Computed values

Crystal	Symmetry	Case	Theory	Typical distance from Ag to the nearest Ag [Å]	Typical distance from Ag to the nearest Sc [Å]	Typical distance from Ag to the nearest Al [Å]	Typical distance from Sc to the nearest Sc [Å]	Typical distance from Sc to the nearest Al [Å]	Typical distance from Al to the nearest Al [Å]
Al3Sc	Pm-3m	random distribution of Ag on the Al sublattice, concentration 4% on the aluminum sublattice, 2.9 per 100 sites overall	DFT (PBEsol)	5.20	2.94	2.84	4.02	2.87	2.87